When inverse Heusler CoMn$_2$Si is calculated with DFT-r2SCAN, the bulk modulus is 167 GPa.
We ran r2SCAN+rVV10 on K2PtCl6-type rubidium hexachlorohafnate and found that its bulk modulus is 18 GPa.
When vacancy-ordered double perovskite caesium hafnium chloride is calculated with r2SCAN+rVV10, the bulk modulus is 16 GPa.
We ran r2SCAN+rVV10 on Ba$_2$PI (R-3m) and found that its bulk modulus is 30 GPa.
We ran r2SCAN+rVV10 on cesium titanium(IV) chloride (Cs$_2$TiCl$_6$) (Fm-3m) and found that its bulk modulus is 16 GPa.
We ran DFT-r2SCAN on BaAg2Ge2 (I4/mmm) and found that its bulk modulus is 64 GPa.
When Rh$_5$LaSi$_2$ (Immm) is calculated with DFT-PBEsol, the bulk modulus is 187 GPa.
We ran r2SCAN+rVV10 on Sr$_2$PBr (R-3m) and found that its bulk modulus is 35 GPa.
When vacancy-ordered double perovskite caesium zirconium chloride is calculated with r2SCAN+rVV10, the bulk modulus is 16 GPa.